- Ba2HFI2 (P-4m2): PET-MAD-S 1.6+D3(BJ) (machine-learned potential) atomic volume 28.4 Å³/atom